Simulation summary

According to r2SCAN meta-GGA, orthorhombic Ca2PtGeP4 (Cmmm, no. 65) has a volume of 20.8 Å³/atom.
At the HSE06+D3 level, AlNbMoO7 (P213) shows a theoretical band gap of 5.16 eV.
According to r2SCAN meta-GGA, triclinic BaAl2O3(TeO3) (P-1, no. 2) has an energy above competing phases of 75 meV/atom and a cohesive energy of 5.48 eV/atom.
According to r2SCAN meta-GGA, rhombohedral Zr3O(10-10) (R-3m, no. 166) has a work function of 3.98 eV.
According to r²SCAN+rVV10, LaYSiS5 (P21/c) has a density of 4.08 g/cm³, an energy above competing phases of 95 meV/atom and a cohesive energy of 5.38 eV/atom.
According to r2SCAN meta-GGA, triclinic Ca3Ti2VN6 (P-1, no. 2) has a formation energy of -1.53 eV/atom.
At the HSE06 hybrid DFT level, triclinic BiOsO4 (P-1, no. 2) shows a theoretical band gap of 1.96 eV.
At the r²SCAN+rVV10 level, LuMgTiH7 (P3m1) shows a formation energy of -0.47 eV/atom.
At the r²SCAN+rVV10 level, monoclinic Ag3ScZrTe5 (C2/m, no. 12) shows a density of 6.65 g/cm³, an energy above competing phases of 9 meV/atom and a cohesive energy of 3.93 eV/atom.
At the PBEsol+DMFT at 600 K with J = 0.85 eV and a fixed double counting level, cubic TiMnFeGa (F-43m, no. 216) (j: 0.85, double counting: fixed, bands: pbesol, kelvin: 600) shows a magnetic ions' share of the states at the poorer edge of the gap by DMFT, taken as 0 if there is no gap or a wide band sets it of 0.00 %.
According to r2SCAN meta-GGA, hexagonal Sc4Co3B4(10-11) (P6/mmm, no. 191) has a work function of 3.66 eV.
At the r²SCAN+rVV10 level, orthorhombic Mo3O8 (Cmmm, no. 65) shows a volume of 13.2 Å³/atom.